{"compound": "monoclinic SnPd3O8", "space_group": "#14", "method": "r2SCAN's bands fitted to HSE06's (with spin-orbit coupling)", "input bandgap (HSE06+SOC) [eV]": 1.48}
{"compound": "MgCdSb2", "space_group": "P212121", "system": "temperature: 900, bands: hse06, carriers: holes, doping: 19", "method": "r2SCAN's bands fitted to HSE06's (with spin-orbit coupling)", "input bandgap (HSE06+SOC) [eV]": 0.78}
{"compound": "tetragonal CdBeGe2P4", "space_group": "#82", "method": "r2SCAN's bands fitted to HSE06's (with spin-orbit coupling)", "input bandgap (HSE06+SOC) [eV]": 1.69}
{"compound": "orthorhombic ordered CdSb0.5As0.5", "space_group": "#29", "system": "temperature: 600, bands: hse06, carriers: holes, doping: 19", "method": "r2SCAN's bands fitted to HSE06's (with spin-orbit coupling)", "input bandgap (HSE06+SOC) [eV]": 0.54}